Computed values

formula  symmetry  case  theory  result
KSnFBr<sub>2</sub>  P2<sub>1</sub>/m  neutral fluorine interstitial, cell size N<sub>atoms</sub> = 30  rVV10  calculated largest spacing between adjacent energy levels near the Fermi level 2.461 eV; calculated gap between the highest occupied and lowest unoccupied levels 0.081 eV
InAl5N5P  P3m1  -  r2SCAN+D3(BJ)  near-Fermi-level density of states (DOS, window half-width ≈ 0.4 eV) 0.042 states/eV per atom